Simulation summary

According to PBE0-D3(BJ), gaseous SiF4(OH2) has a dipole moment of the molecule, μ of 2.55 D, an ε_HOMO of -9.69 eV, a computed HOMO/LUMO gap, ΔEH-L of 9.03 eV, an E_ZPE of 94.8 kJ/mol, a standard entropy S° at 298 K of 381 J/(mol K) and a harmonic IR peak position of the most intense band of 982 cm⁻¹. At the HSE06 hybrid DFT level, vacant O site near the boundary between non-crystalline Al2O3 and non-crystalline InGaZnO4 (5.1 Å into the amorphous Al2O3 from interface 2, at a site bonded to 3 Al, Fermi level at the VBM of amorphous InGaZnO4, against O2 molecules) (remark: one site in one model; includes a wider rearrangement of the stack; not converged with the cell's size; a lower structure may be missing; not checked against measurements) shows an E_f (q = +2) of -2.01 eV. According to rev-vdW-DF2, the band of the bend of OH bonded to three Hf (mixed with the bend of OH bonded to two Hf; the higher in wavenumber of 2 such; one mode per cell) at the reacting site after the step O-H* + HfCl4 → O-HfCl3* + HCl on hydroxylated m-HfO2(001) (7.6 μ-OH per nm²) (1.1 nm² cell) (remark: not checked against measurements; the product may have lower forms) has a per-cell infrared absorption intensity for light polarized normal to the surface of 59 km/mol. At the DD-PBE0 level, oxygen interstitial (O_i) in low-density amorphous InGaZnO4, density 5.24 g/cc (at a site where it rests at charge 0 as a peroxide ion, with O bonded to In at 2.15 Å, In at 2.43 Å, and O bonded to In at 2.15 Å, In at 2.23 Å) (remark: a learned potential made the glass; not checked against measurements, and a related check on crystals missed; a single hole may be bound too weakly; one site in one model; includes a lasting rearrangement of the glass) shows a trap depth Ec − Et (−/0) of 1.07 eV, a trap depth Ec − Et (2−/−) of 2.08 eV, an acceptor ionization energy (−/0) of 2.77 eV and a trap level Et − Ev (2−/−) of 1.76 eV. At the LAK + Boltzmann transport with a constant mean free path level, LaNi2In (space group Pmma) (r2SCAN structure, axes b < a < c) (remark: the same calculation in r2SCAN missed its lab check) shows an apparent charge-carrier density from the modulus of the mean Hall constant at 295 K of 25.5 ×10²² cm⁻³ and a 295 K Hall mobility per nm of MFP of 0.141 cm²/(V s). According to harmonic transition-state theory on r2SCAN+rVV10//rev-vdW-DF2, SiHF3* → SiHF2* + F* on the Si-terminated tetragonal MoSi2(112) surface (remark: the same calculation in rev-vdW-DF2 missed its lab check on barriers) has a lg(k_fwd/s⁻¹) at 200 °C of 3.0, a lg(k_fwd/s⁻¹) at 300 °C of 4.5, a lg(k_fwd/s⁻¹) at 400 °C of 5.5, a log10 kb (s⁻¹ per site, unit coverages) at 300 °C of -2.7 and a log10 of the reactive uptake coefficient per gas-surface collision at T = 300 °C of -8.6. At the HSE06 hybrid DFT level, an interstitial argon atom (Ar_i) in diamond cubic elemental silicon (space group Fd-3m) (remark: a lower state may be missing; this method missed its lab check) shows a stable dopant charge state q (the only one) of 0.00 e. According to HSE06 on r2SCAN geometries, a Ga atom (bonded to 4 O; 3.03 Å from the defect) at an O vacancy (charge +2; the missing O was bonded to 3 Ga; nearest metals Ga at 1.7 Å, Ga at 2.0 Å, Ga at 2.0 Å, Ga at 3.0 Å and Ga at 3.5 Å) in non-crystalline Ga2O3 (remark: such values missed their lab check; a learned potential made the glass; includes a lasting rearrangement of the glass) has a ⁷¹Ga quadrupolar coupling constant C_Q of 20.7 MHz. At the r2SCAN+SOC level, LaAg2Si2 (space group I4/mmm) (r2SCAN structure) shows an average Fermi velocity of 7.81 ×10⁵ m/s. At the PBE0-D3(BJ)//ωB97X-D3(BJ) level, the gas-phase dissociative ionization e⁻ + RhCp(CO)(py) → Rh(CO)(py) + Cp⁺ + 2 e⁻ (py: pyridine) (remark: not checked against measurements; an electronic state is unsure) shows a thermochemical threshold Eth(0 K) of 11.20 eV. At the PBEsol + a Boltzmann size-effect model level, WRh3 (space group P63/mmc) (averaged over orientations, single crystal with fully diffuse surfaces) (remark: not checked against measurements; its bulk resistivity comes from a calculation that missed its lab check) shows an electrical resistivity at T = 295 K for a square cross-section interconnect line with 5 nm width of 41.5 micro-ohm cm, an electrical resistivity at T = 295 K for a square cross-section interconnect line with 10 nm width of 30.3 micro-ohm cm, an electrical resistivity at T = 295 K for a square cross-section interconnect line with 20 nm width of 24.6 micro-ohm cm and an electrical resistivity at T = 295 K for a square cross-section interconnect line with 50 nm width of 21.2 micro-ohm cm. According to r2SCAN meta-GGA, a Zn atom (neighbours O at 1.94, 1.96 and 2.24 Å; H at 1.59 Å; nearest metal Ga at 2.91 Å; 1.59 Å from the defect) at interstitial H (charge -1; as H on metal; nearest metals Zn at 1.6 Å, Ga at 1.8 Å, In at 3.1 Å, Ga at 3.2 Å and Ga at 3.2 Å) in amorphous In-Ga-Zn oxide (In:Ga:Zn = 1:2:1) (remark: not checked against measurements; a learned potential made the glass; usually not the lowest form at this charge; without the cell's charged background, about 0.2 eV higher per unit of positive charge; with the core hole its sign may differ) has an initial-state Zn 1s core-level binding energy shift relative to the Zn average in the defect-free film of 0.39 eV and a Zn 1s binding energy shift without final-state effects, relative to the same atom in the absence of the defect of 0.27 eV. According to transition-state theory on rev-vdW-DF2//r2SCAN+rVV10, diethyl disulfide adsorbed on bare Ru(0001) (1.01 nm² cell, gas at 10 Pa) (remark: this method missed its lab check on desorption) has a log₁₀ of the equilibrium fractional surface coverage of the undissociated molecule at 250 °C, reactions excluded of -6.3. According to DD-PBE0 on r2SCAN+rVV10 geometries, rutile TiO2 with 1 Al for Ti and 1 Ta for Ti in 8 formula units (lowest arrangement found, (110) film clamped to the lattice of IrO2, space group Cm) (remark: not checked against measurements; for one orientation of the dopants) has a computed energy band gap of 3.40 eV. According to HSE06 on r2SCAN+rVV10 geometries, the polar Pca2₁ phase of ZrO2 with 12.5 cat.% Y and 12.5 cat.% Ta (stress-free, one quasi-random Zr24Y4Ta4O64 cell, uniform polarization reversal with oxygen crossing the cation planes, through Pbcm) has a computed energy band gap (at the transition state) of 5.07 eV. At the RPBE//rev-vdW-DF2 level, the reaction 1/2 [NiCl2]2(g) + 3 SiH3CH3(g) → NiSi2(s) + SiCl2(g) + 3 H2(g) + 3 CH4(g) (remark: this method missed its lab check, putting depositions too far uphill) shows a ZPE-uncorrected reaction energy (electronic energies only) of -2.64 eV, a Gibbs free energy of reaction at 200 °C and 1 bar partial pressure of each gas of -4.24 eV, a Gibbs free energy of reaction at 300 °C and 1 bar partial pressure of each gas of -4.57 eV and a Gibbs free energy of reaction at 400 °C and 1 bar partial pressure of each gas of -4.91 eV. At the G0W0 from r2SCAN + r2SCAN relaxation energies level, Ti on Hf's site in HfSiO4 (space group I41/amd) (remark: less sure for a partly filled d or f shell; the host's gap may be too narrow; not converged with the cell's size; not checked against measurements) shows an acceptor ionization energy (−/0) of 4.22 eV. At the r2SCAN+rVV10 level, the reaction Mo(CO)6 → Mo(CO)5* + CO* at a full inhibitor layer of benzotriazole (bound by benzotriazole → C6H5N3*; 2.0 per nm²) on bare tungsten(110) (1.48 nm² cell) (remark: not checked against measurements; from a constrained structure, not a true saddle) shows an apparent activation energy relative to the separated reactants of -1.18 eV and a ΔETS = ETS(with inhibitor) − ETS(without inhibitor), best site on each surface of 4.42 eV. According to scalar-relativistic r2SCAN, a two-atom system of uncharged Li and Be in free space (lowest electronic state found, positive if the Be end is positive) has a μ at 0.6 Å separation of -1.16 D, a μ at 0.7 Å separation of -1.41 D, a μ at 0.8 Å separation of -1.62 D, a μ at 0.9 Å separation of -1.78 D, a μ at 1 Å separation of -1.88 D and a μ at 1.1 Å separation of -1.92 D. At the ωB97X-D3(BJ) level, gaseous Ni(cyclo[C(CHCH3)CHCHCHCH])(EtCp) shows an electric dipole magnitude of 0.95 D. According to ωB97X-D3(BJ), gaseous RuF(CO)2 (name: dicarbonylfluororuthenium) has a distance between Ru and F of 1.913 angstrom, a distance from the Ru centre to the nearest ligand C atom of 1.822 angstrom, a longest center-to-ligand Ru–C distance of 1.856 angstrom, a C–Ru–C interatomic angle of 84 deg, a narrowest C–Ru–F angle of 121 deg and a ∠(C–Ru–F)_max of 155 deg. According to r2SCAN meta-GGA, an O atom (bonded to 2 In and 1 Ga; 3.41 Å from the defect) at an O vacancy (charge +2; the missing O was bonded to 1 In and 2 Ga; nearest metals Ga at 2.3 Å, Ga at 2.3 Å, Ga at 2.6 Å, Ga at 2.8 Å and In at 3.1 Å) in amorphous In-Ga oxide (In:Ga = 1:1) (remark: such values missed their lab check; a learned potential made the glass) has an electric quadrupole coupling constant C_Q of the O-17 nucleus of 6.01 MHz and an EFG asymmetry parameter η of 0.22. At the ωB97X-D3(BJ) level, gaseous Ca(O2CH)2⁺ (doublet, rearranged, cation of: bis(formato)calcium) shows a zero-point energy EZP of 1.216 eV. At the r2SCAN+rVV10 level, Hf0.5Zr0.5O2 (polar orthorhombic, Pca2_1) co-doped with Gd on 6.25% and Ti on 3.12% of cation sites, with charge-compensating vacancies on 1.56% of the O sublattice (stress-free, one quasi-random Zr15Hf14Gd2TiO63 cell, uniform polarization reversal with oxygen crossing the cation planes, through Pbcm) shows an anion switching displacement relative to the cations (mean) of 0.715 angstrom and an average effective charge carried by an anion during switching of -2.02 e.